ZrN (Fm-3m), free-standing 0.4 nm thick (111) film, 3 atomic layers, both faces Zr-terminated by PBEsol on rescaled r²SCAN geometries (remark: not checked against measurements) → excess energy with respect to bulk at 0 K with metallic zirconium as the reference for surplus atoms 0.700 eV/atom, 0 K surface excess energy per nominal area with a metallic Zr reservoir for off-stoichiometric atoms 1.88 J/m^2
In-substituted wurtzite GaN (33.3% cation-site substitution), stress-free, one quasi-random Ga32In16N48 cell by HSE (remark: this method missed its lab check) → calculated band gap E_g (counting any defect levels) 2.11 eV
the reaction HCl* + O* → OH* + Cl* on Mo/Si-terminated tetragonal MoSi2(110) by r²SCAN+rVV10//rev-vdW-DF2 (remark: the same calculation in rev-vdW-DF2 missed its lab check; the saddle has no imaginary mode on a rigid slab) → E_a relative to separately adsorbed reactants 0.23 eV
amorphous In-Ga-Zn oxide (In:Ga:Zn = 3:1:1), O atom (bonded to 3 In and 1 Zn; 3.89 Å from the defect) at interstitial H (charge -1; as a hydroxyl; nearest metals In at 2.7 Å, In at 2.8 Å, In at 2.9 Å, In at 3.0 Å and Zn at 3.1 Å) by HSE06 on r²SCAN geometries (remark: such values missed their lab check; a learned potential made the glass; metals trap two of the electrons, and in HSE06 such forms are almost never as stable as charge +1; includes a lasting rearrangement of the glass) → C_Q(¹⁷O) 2.63 MHz
fluorosilicate glass (SiOF) with 7% F (modelled as Si36F8O68), reaction Si-F + H2 → Si-H + HF of one molecule with one Si-F bond, at one 1.59 Å bond picked as typical, with the attacked Si bonded to 1 F and 3 O, and the leaving F to 1 Si by r²SCAN on r²SCAN+rVV10 geometries (remark: the same calculation in r2SCAN+rVV10 missed its lab check on reaction energies; the glass is a bond-switching model) → energy of reaction (referenced to the free gas and pristine glass, with the byproduct desorbed to the gas phase, negative when favorable) 1.47 eV
CHC(O)O(ads) → CHCO(ads) + O(ads) on the Cu(111) surface by optB88-vdW//rev-vdW-DF2 (remark: the same calculation in rev-vdW-DF2 missed its lab check) → activation barrier relative to the adsorbed reactant 0.36 eV
antipolar orthorhombic (Pbca) HfO₂ doped with 6.25 cat.% Sm, charge-compensated by oxygen vacancies on 1.56% of the O sites, stress-free, one quasi-random Hf30Sm2O63 cell by HSE06 on r²SCAN+rVV10 geometries (remark: not checked against measurements; 4f levels left out) → calculated band gap E_g (counting any defect levels) 5.61 eV
an O vacancy with added H near the interface of amorphous HfO2 on amorphous InGa3Zn2O8, 5.8 Å into the amorphous HfO2 from interface 1 by TASK (remark: one site in one model; the passivant doesn't stay bonded at the defect; the same calculation in HSE06 missed its lab check) → +3/+1 CTL referenced to the VBM of amorphous InGa₃Zn₂O₈ 2.59 eV